crystal & space group & system & theory & remark & result \\
\hline
amorphous In-Ga-Zn oxide (In:Ga:Zn = 5:1:6) & - & O atom (bonded to 1 In and 3 Zn; 3.02 Å from the defect) at an O vacancy holding one H (charge -1; as H on metal; the missing O was bonded to 2 In and 2 Zn; nearest metals Zn at 2.0 Å, In at 2.0 Å, Zn at 2.2 Å, In at 2.4 Å and Zn at 3.1 Å) & LAK on r²SCAN geometries & such values missed their lab check; a learned potential made the glass; it may ionize in a larger cell; metals trap two of the electrons, and in HSE06 such forms are almost never as stable as charge +1 & quadrupole coupling C_Q of ¹⁷O -1.84 MHz \\
hexagonal La2O3 & P-3m1 & Hf on La's site next to Y on La's site, charge 0, spin 1/2, about C1 symmetry & PBEsol on HSE06 geometries & - & net spin on all the Hf atoms 0.00 electrons; net spin on all the La atoms 0.52 electrons; net spin on all the O atoms 0.42 electrons; net spin on all the Y atoms 0.06 electrons \\
RhH(CO)4* → Rh(CO)4* + H* on Rh(111) precovered with 6.0 NH/nm² & - & 1.01 nm² of surface per periodic cell & RPBE//rev-vdW-DF2 & the layer rearranges into a higher form than its reference, and a lower one may exist; the clean surface's value is doubtful; the top lies below the separated reactants or products & energy of the transition state less that on the clean surface, both relative to the gas 1.07 eV \\
O vacancy in the vicinity of the a-SiO2/a-Al2O3 interface & - & depth in a-Al2O3 = 1.2 Å, relative to interface 2 & TASK & one site in one model; the same calculation in HSE06 missed its lab check & transition level above valence band of amorphous Al2O3 (-1/-2) 4.97 eV \\
fully strained Al0.25Ga0.75N epilayer on GaN(0001) & - & N atom (bonded to 4 Ga at 1.86 to 2.01 Å; 3.2 Å from the defect's centre; 6.1 Å into the GaN from the interface at the N face (000-1) of GaN) at an N vacancy (charge +3; 6.2 Å into the GaN from the interface at the N face (000-1) of GaN) in a stack & r²SCAN ΔSCF on HSE06 geometries & atoms' shifts narrowly missed their lab check; one small model of the interface; the alloy is an ordered stand-in & core-level N 1s binding-energy shift (relative to the mean line inside the GaN without the defect) 1.22 eV \\
hydrogen-terminated germanium (111) surface with a single hydrogen atom on every outermost germanium atom & - & ordered monolayer of the alkyne C8H6 (Ge-H* + R-C≡CH → Ge-CH=CHR*, R = phenyl), coverage 3.61 molecules nm⁻², 2 per surface cell & optB88-vdW on rev-vdW-DF2 geometries & this kind of calculation missed its lab check; such changes were mostly too negative & change in work function on coating (the step in the vacuum level, with no band bending) -0.83 eV \\
NH2 on fluorinated m-ZrO2(001) (7.5 bridging F/nm²) & - & associative (non-dissociative) adsorption at 0.93 nm⁻² & rev-vdW-DF2//r²SCAN+rVV10 & not checked against measurements & adsorption energy (negative if bound) -1.16 eV \\
Hf(C2H5)2Cl2···Zn(C2H5)Cl product complex formed by gas-phase ligand exchange between Hf(C2H5)Cl3 and Zn(C2H5)2 & - & S = 0 & r²SCAN-D4//ωB97X-D3(BJ) & not checked against measurements & enthalpy at 298 K relative to the separated reactants -35.7 kJ/mol \\
beta-Ga2O3 & - & aluminum substitutional on gallium adjacent to a calcium substitutional on gallium, charge +1, spin 1, on the Ga site with 6 O at a mean 2.00 Å and the Ga site with 6 O at a mean 2.00 Å, about C1 symmetry, nucleus: Al with 6 O at 1.88 to 1.96 Å, part of the defect, 5.24 Å from the atom with the most spin & DD-PBE0 on HSE06 geometries & - & quadrupole coupling eQVzz/h of ²⁷Al 3.22 MHz; net spin on the atom (in its Voronoi cell) -0.007 electrons \\
aqueous half-reaction [Ru(NH3)5(H2O)2]⁴⁺ + e⁻ ⇌ [Ru(NH3)5(H2O)]³⁺ + H2O & - & - & LC-ωPBE-D3(BJ)/SMD//B3LYP-D4 with no outer waters and a literature proton hydration energy & the same calculation in ωB97M-V/SMD missed its lab check; the method's mean absolute error on like measurements is 0.44 V & standard reduction potential vs SHE 2.85 V \\
α-quartz SiO2 & P3221 & N on O's site next to S on O's site, in its lowest form at each charge & DFT (r2SCAN) & not checked against measurements & lowest principal value of the elastic dipole (positive if it expands the crystal) (charge +1, Fermi level at the valence band top) -6.5 eV; middle principal value of the elastic dipole (positive if it expands the crystal) (charge +1, Fermi level at the valence band top) 0.1 eV; highest principal value of the elastic dipole (positive if it expands the crystal) (charge +1, Fermi level at the valence band top) 6.1 eV \\
reactant complex of the gas-phase ligand exchange InCl3 + Si(CH3)3(N(CH3)2) → In(N(CH3)2)Cl2 + SiCl(CH3)3 & - & S = 0 & ωB97M-V//ωB97X-D3(BJ) & not checked against measurements & enthalpy at 298 K relative to the separated reactants -142.3 kJ/mol \\
amorphous In-Ga-Zn oxide (In:Ga:Zn = 2:1:3) & - & O atom (bonded to 1 In, 1 Ga and 2 Zn; 3.69 Å from the defect) at interstitial H (charge -1; as H on metal; nearest metals Zn at 1.6 Å, In at 1.9 Å, Zn at 2.4 Å, Zn at 2.5 Å and Ga at 2.9 Å) & LAK on r²SCAN geometries & such values missed their lab check; a learned potential made the glass; usually not the lowest form at this charge; the sign means little, as η is near 1 & quadrupole coupling C_Q of ¹⁷O -3.03 MHz \\
the second transition state in the aqueous cleavage of the Si-Si bond of SiH(NH2)2-SiH3 (a cluster model of silicon-rich nitride) by HF & - & 3 further explicit waters, etchant at 1 mol/L, associative path; at this point: 2 H transfers & B3LYP-D4/C-PCM & - & Si-Si distance (bond to the leaving group) 2.352 Å; magnitude of the imaginary frequency 911 cm-1 \\
activated complex in the gas-phase protolytic reaction between SiH3N(CH3)2 and CH3CH2OH that yields SiH3OCH2CH3 and HN(CH3)2 & - & on the singlet potential energy surface & ωB97X-D3(BJ) & - & Si-N distance (breaking bond) 1.86 Å; Si-N Mayer bond order (breaking bond) 0.79; H-O distance (breaking bond) 1.24 Å; H-O Mayer bond order (breaking bond) 0.45; Si-O distance (forming bond) 2.07 Å; Si-O Mayer bond order (forming bond) 0.48 \\
amorphous multicomponent oxide with In, Ga and Zn cations in a mole ratio of 2:3:1 & - & In atom (bonded to 6 O at 2.08 to 2.35 Å), non-defective cell, melt-quench realization 3 & LAK on r²SCAN geometries & such values missed their lab check, which had only other elements; a learned potential made the glass & quadrupole coupling C_Q of ¹¹⁵In 194 MHz \\
amorphous In2O3 (a-In2O3) & - & In atom (bonded to 5 O at 2.00 to 2.25 Å), non-defective cell, melt-quench realization 7 & r²SCAN with semicore states & such values missed their lab check, which had only other elements; a learned potential made the glass; the sign means little, as η is near 1 & quadrupole coupling C_Q of ¹¹⁵In 246 MHz \\
Si dangling bond (backed by two Si and one O) with added O near the interface of HfO2/SiO2 on Si(001) & - & distance from interface 1 0.6 Å, within Si, upper (001) face adjoining SiO2 & hybrid DFT (HSE06) & one site in one model; one charge is only metastable; a lower structure may be missing; the passivant also bonds to other atoms; this method missed its lab check & transition level above valence band of Si (0/-1) -0.14 eV \\
Bi_5 adsorbed on the (2×1) O/W(110) surface with 0.50 ML O in triply coordinated sites & - & unreacted on the surface & DFT (PBEsol) & the same calculation in r2SCAN+rVV10 missed its lab check; the flat form isn't level & energy of the heaped or upright form less the flat-lying form 0.10 eV \\
α-Al2O3 & R-3c & gallium substitutional on aluminum adjacent to a magnesium substitutional on aluminum, charge +1, spin 1, about C1 symmetry, nucleus: O with 4 Al at 1.88 to 2.05 Å, 7.2 Å from the atom with the most spin & DD-PBE0 on HSE06 geometries & the sign means little, as η is near 1 & quadrupole coupling eQVzz/h of ¹⁷O -1.06 MHz \\
a-InZnO (In:Zn = 1:5) & - & O atom (bonded to 4 Zn; 3.67 Å from the defect) at an O vacancy holding one H (charge +1; as H on metal; the missing O was bonded to 1 In and 3 Zn; nearest metals In at 2.0 Å, Zn at 2.1 Å, Zn at 2.3 Å, Zn at 3.1 Å and Zn at 3.2 Å) & DFT (r2SCAN) & not checked against measurements; a learned potential made the glass; without the cell's charged background, about 0.2 eV higher per unit of positive charge; with the core hole its sign may differ & initial-state O 1s binding-energy shift (relative to its element's mean in the defect-free film) -0.29 eV; initial-state O 1s binding-energy shift (relative to the same atom without the defect) 0.04 eV \\
diamond cubic Si & Fd-3m & substitutional indium dopant adjacent to a substitutional sulfur dopant, charge 0, spin 1/2, about C3v symmetry, nucleus: In with 3 Si at 2.52 Å and 1 S at 2.69 Å, part of the defect, 3.99 Å from the atom with the most spin & PBEsol on HSE06 geometries & probably depends on the cell's size & net spin on the atom (in its Voronoi cell) 0.018 electrons \\
bixbyite Y2O3 & - & interstitial palladium, most stable configuration on the diffusion path & DFT (r2SCAN) & the supercell may bias an open shell's anisotropy; not checked against measurements & lowest principal value of the elastic dipole (positive if it expands the crystal) (charge +2, Fermi level at the valence band top) 8.8 eV; middle principal value of the elastic dipole (positive if it expands the crystal) (charge +2, Fermi level at the valence band top) 8.8 eV; highest principal value of the elastic dipole (positive if it expands the crystal) (charge +2, Fermi level at the valence band top) 10.6 eV \\
defect complex of an oxygen vacancy and an added hydrogen atom near the a-HfO2/a-Al2O3 heterointerface & - & depth in a-HfO2 = 1.9 Å, relative to interface 1 & hybrid DFT (HSE06) & one site in one model & net spin moment (charge state 0) 1 μB; length of the H atom's shortest bond, to Hf (charge state 0) 2.045 Å; intrinsic atomic orbital (IAO) charge of the H atom (charge state 0) -0.34 e; largest Hirshfeld spin of one atom, on Hf (charge state 0) 0.35 μB \\
amorphous HfOF2 & - & reaction Hf* + F* + Sn(acac)2(g) → Hf(acac)* + SnF(acac)(g) at a top Hf atom (originally bonded to 6 F), 1.39 nm² cell & rev-vdW-DF2//r²SCAN+rVV10 & not checked against measurements; one site of one small amorphous model & reaction energy of the ligand's uptake -0.74 eV \\
H_i in the interfacial region of HfO2 on Si(001) & - & 0.2 Å into the Si from interface 1, the upper (001) face of Si against HfO2, bonded to 1 O at charge +1, bonded to 2 Hf at charge -1 & hybrid DFT (HSE06) & one site in one model; one charge is only metastable; its rebonding leaves an atom further out short of a bond; its depth differs with its charge; this method missed its lab check; includes rebonding & mass-weighted displacement ΔQ between the charge states (+1/0) 10.7 amu^½ Å \\
amorphous HfO2/amorphous InGa3Zn2O8 heterostructure & - & O atom (bonded to 1 Zn at 2.08 Å, 1 Hf at 2.15 Å and 1 In at 2.20 Å; 4.5 Å from the defect's centre; 1.9 Å into the amorphous InGa3Zn2O8 from the interface) at an O vacancy (charge +2; 2.0 Å into the amorphous HfO2 from the interface) in a stack & r²SCAN ΔSCF on HSE06 geometries & atoms' shifts narrowly missed their lab check; one small model of the interface & core-level O 1s binding-energy shift (relative to the mean line inside the amorphous InGa3Zn2O8 without the defect) -0.16 eV \\
MoCl5* + H* → MoCl4* + HCl* on Mo/Si-terminated tetragonal MoSi2(110) & - & - & rev-vdW-DF2 & the saddle is only one stage's, and another may be higher; DFT didn't follow the whole path & Mo-Cl distance in the transition state (breaking bond) 3.84 Å; Cl-H distance in the transition state (forming bond) 1.35 Å; magnitude of the transition state's imaginary frequency (rigid slab) 62 cm-1; net Bader charge on the adsorbate in the transition state -1.21 e; zero-point correction to the forward barrier 0.02 eV \\
V2AlC & P63/mmc & Ta on Al's site & PBEsol on r²SCAN geometries & not checked against measurements & solution energy (against bulk Ta and bulk Al) 1.03 eV \\
wurtzite AlN with Mg on 16.7% of the cation sites and Si on 16.7% of the cation sites & - & (0001) film at 0% biaxial strain, one quasi-random Al32Mg8Si8N48 cell, uniform polarization reversal through the layered hexagonal structure & HSE06 on r²SCAN+rVV10 geometries & not checked against measurements & switching barrier 432.1 meV per formula unit \\
hydroxylated monoclinic HfO2(-111), with 2.3 terminal OH and 2.3 bridging OH per nm² & - & reaction O-H* + Cu(hfac)2 → O-Cu(hfac)* + Hhfac (first ligand exchange), 1.31 nm² cell & HSE06-D3(BJ)//r²SCAN+rVV10 & not checked against measurements; a bond of the adsorbed molecule has already changed & adsorption energy before reaction (negative if bound) -2.50 eV \\
Ga vacancy with added H near the interface of Al2O3 on GaN(0001) & - & 3.4 Å from the Al2O3/Ga-face GaN(0001) interface (interface 1), on the GaN side & hybrid DFT (HSE06) & one site in one model; this method missed its lab check & isotropic N-14 hyperfine coupling of the atom with the most spin (charge state -1) 32.0 MHz \\